Simulation summary

| formula | symmetry | system | functional | result | measured |
|---|---|---|---|---|---|
| Sb2AlPAs2 | P3m1 | at 3 GPa | mTASK | DOS within ~0.4 eV of E<sub>F</sub> 0.139 states/eV per atom | - |
| orthorhombic magnesium platinum boride (Mg<sub>2</sub>Pt<sub>4</sub>B) | Cmmm, orthorhombic | -3% (001) biaxial strain, out-of-plane dimension fixed | HSE03 | calculated energy gap 0.00 eV | - |
| orthorhombic hafnium trisulfide | Cmcm, orthorhombic | - | DFT-r2SCAN | hole conductivity effective mass (directional harmonic mean) 0.923 mₑ | - |
| Cr6Fe8Ni8As7 | I-42m | - | DFT-PBE | highest spin moment of any atom 3.070 μB | - |
| tetragonal Nb-Tl compound Nb<sub>8</sub>Tl | I4/mmm, tetragonal | - | rMS-RPBEl | calculated energy gap 0.00 eV | - |
| PdAu2Sn4 | R-3m | - | PET-OMat-S (machine-learned potential) | elastic stiffness c44 11.81 GPa; polycrystalline Poisson's ratio ν (Hill average) 0.434; longitudinal sound velocity v<sub>l</sub> (polycrystalline) 3.012 km s⁻¹; transverse elastic wave velocity in the polycrystal 1.031 km s⁻¹; Debye temperature from elastic wave velocities 121.4 K | - |
| zinc telluride | - | - | Stillinger-Weber (force field) | Hill-averaged shear modulus G<sub>H</sub> 19.99 GPa; VRH-averaged elastic modulus E 53.04 GPa; elastic stiffness c11 72.98 GPa; elastic stiffness c12 40.18 GPa; elastic stiffness c44 22.81 GPa; polycrystalline Poisson's ratio ν (Hill average) 0.327 | shear modulus 23.5 GPa, Young's modulus 60 GPa (polycrystal, 298 K), C11 71.3 GPa (cubic), C12 40.78 GPa (cubic, single crystal, 298 K, constant E), C44 31.2 GPa (300 K), Poisson's ratio 0.31 |
| tetragonal carbon dioxide | P4<sub>2</sub>/mnm, tetragonal | pressure: 2 GPa | DFT (LDA) | calculated energy gap 6.10 eV | - |